Task: estimate the r2SCAN+rVV10 result for tetrakis(dimethylamido)hafnium adsorbed on a full inhibitor layer of trimethoxy(propyl)silane (bound by Si(nPr)(OMe)3 + H* → SiC5H13O2* + CH4O; 1.8 per nm²) on O-covered TiN(111) (1 ML O in the sites the next N layer would occupy), 1/3 of the O carrying H (A = 1.62 nm² per cell).
Answer: minimum molecule–inhibitor H–H distance 2.13 Å, elevation of the precursor's Hf above the highest non-hydrogen atom of the undisturbed layer 0.7 Å and sum of the Bader net atomic charges over the adsorbed molecule 0.03 e

Q: What does rev-vdW-DF2 give for SiCl2(ads) on PtSi(011) (b < a < c setting) with outermost Si layer (remark: this method missed its lab check)?
A: The adsorption energy, with more negative values meaning stronger binding is -2.11 eV and the reaction energy to form it from the gases HCl, SiH4 and H2 is -2.31 eV.

Task: estimate the a collision-limit estimate on PBE0-D3(BJ) result for the gas-phase reaction BH2Me → BHMe + H (remark: not checked against measurements).
Answer: log10 of an upper bound on the high-pressure rate constant in s⁻¹ at 200 °C -29.5, log10 of an upper bound on the high-pressure rate constant in s⁻¹ at 300 °C -21.4 and log10 of an upper bound on the high-pressure rate constant in s⁻¹ at 400 °C -15.7

Task: estimate the r2SCAN on r2SCAN+rVV10 geometries result for a surface Zn atom (bonded to 3 O, and to N of the adsorbate; 1.5 Å below the adsorbate-free surface's top heavy atom) beside intact adsorbed Zr(NMe2)4 on bare non-crystalline InGaZnO4 (0.86 nm⁻² coverage) (remark: one small patch, and a learned potential made the glass; partly dissociated, with a bond stretched by over 18%).
Answer: net Bader charge of the zinc atom in the ground state 1.23 e and q_Bader(Zn) with the core hole (hole charge included) 1.80 e

Task: estimate the ωB97M-V//ωB97X-D3(BJ) result for the gas-phase dissociative electron attachment e⁻ + iPr-amd → (CH3)2CHNC(CH3)N⁻ + iPr (parent molecule: the neutral radical of the N,N'-diisopropylacetamidinato ligand) (remark: not checked against measurements).
Answer: thermochemical threshold at 0 K 1.27 eV

Task: estimate the ωB97M-V/SMD//B3LYP-D4 with no outer waters result for the aqueous conversion of [Sn(C6H5N3)(H2O)3]²⁺ (distorted seesaw, singlet, ligand bound by 1 ring N, protonated at ring N) to [Sn(C6H5N3)(H2O)4]²⁺ (square pyramidal, singlet, ligand bound by 1 ring N, protonated at ring N) (balanced by liquid water; ligand, in any protonation state: benzotriazole) (remark: not checked against measurements).
Answer: standard free energy change ΔG° at 25 °C 13.4 kJ/mol

Task: estimate the r²SCAN result for B on Si's site in β-Si3N4 [P63/m] (charge -1, Cs symmetry, local vibrational mode: the 2nd highest of 3, mostly of atoms other than the defect's B, in a phonon gap) (remark: its lab check passed, but had no case like this).
Answer: mode frequency (harmonic) 786 cm-1

Task: estimate the B2GP-PLYP-D3(BJ)//ωB97X-D3(BJ) result for gaseous CuCl(NCMe) (name: (acetonitrile)chlorocopper) (remark: not checked against measurements; the double hybrid and the other functionals disagree; an electronic state is unsure).
Answer: vertical ionization potential 9.58 eV and AIE 9.57 eV

Task: estimate the PBEsol result for the band of the O-C stretch of CH3 bonded to O (mixed with the skeletal bend at Ru bonded to O and 9 Ru; one mode per cell) at the reacting site before the step OMe* + H* → MeOH (earlier: MeOH dissociates at a bond to H) on pristine Ru(0001) (in-plane cell area of 1.0 nm²) (remark: such values missed their lab check in r2SCAN+rVV10).
Answer: harmonic normal-mode frequency 1008 cm-1

Q: What does rev-vdW-DF2 on r2SCAN+rVV10 geometries give for the reaction Si-C + NH3 → Si-NH2 + H-C of one molecule with one Si-C bond in a-SiBCN (8 at.% H, Si28B24N54C8H10 supercell) (single typical site: bond length 1.88 Å, Si under attack with 3 N and 1 C neighbors, departing C with 1 B and 3 Si neighbors and angles to the bond of 77°, 99° and 115°) (remark: not checked against measurements; the glass is a bond-switching model; other bonds change too; this glass's gap and easiest reactions may be those of defects; counted from a lower form of the glass)?
A: The energy of the pre-reaction complex relative to the gas-phase molecule and the bare glass is -0.80 eV.

Task: estimate the rev-vdW-DF2 result for (CH3)3CNH2 adsorbed on Al-terminated Al3Ta(110) (remark: this method missed its lab check).
Answer: adsorption energy, with more negative values meaning stronger binding -1.17 eV and reaction energy to form it from the gases CH4, NH3 and H2 1.43 eV

Q: What does PBEsol on rescaled r2SCAN cells give for amorphous Ru72B28 (nonmagnetic calculation) (remark: not checked against measurements; a learned potential made the glass)?
A: The mass per unit volume is 10.87 g cm⁻³.

Q: What does r2SCAN+rVV10 give for the reaction Hf-O + HCl → Hf-Cl + H-O of one molecule with one Hf-O bond in a-HfSiO4 (single site chosen for low TS energy, bond length: 2 Å, attacked Hf coordination: 6 O, leaving O coordination: 1 Si + 1 Hf, bond angle at that O: 164°) (remark: this method missed its lab check on reaction energies; a learned potential made the glass; other bonds change too; the search is unsure in glasses with a metal; the molecule falls apart with no barrier; the attacked bond doesn't fully break)?
A: The reaction energy relative to the gas-phase molecule and the pristine glass (negative = exothermic) is -1.00 eV.

Task: estimate the LDA on r2SCAN geometries result for the intrinsic stacking fault on (111) in ZnS [F-43m] (with 2×10²⁰ free electrons per cm³) (remark: not checked against measurements).
Answer: planar fault energy 18.2 mJ/m²

Task: estimate the r2SCAN+rVV10//rev-vdW-DF2 result for the reaction Mo(CH3NCH2)(N(CH3)2)3* → Mo(N(CH3)2)3* + CH3NCH2* on Mo(111) (remark: this method puts whole depositions too far uphill).
Answer: ΔE of reaction with adsorbates at infinite separation -2.39 eV

Q: What does r²SCAN give for Co-Si divacancy in CoSi [P213] (remark: not checked against measurements; uses lower magnetic states in which it wasn't relaxed)?
A: The E_b for Si vacancy and Co vacancy (positive if bound) is 0.07 eV.